Calculated properties

Q: What does r²SCAN+rVV10 give for a single Ru adatom on Cu(110) under 3% of biaxial compression?
A: The minimum adatom–Cu distance at the TS of the lowest-barrier hop is 2.36 Å, the adatom height at the transition state of the easiest hop, relative to the clean surface's outermost atom is 1.16 Å, the q_Bader at the saddle point of the easiest hop is -0.06 e and the absolute Hirshfeld spin moment of the adatom at the saddle point of the easiest hop is 2.17 Bohr magnetons.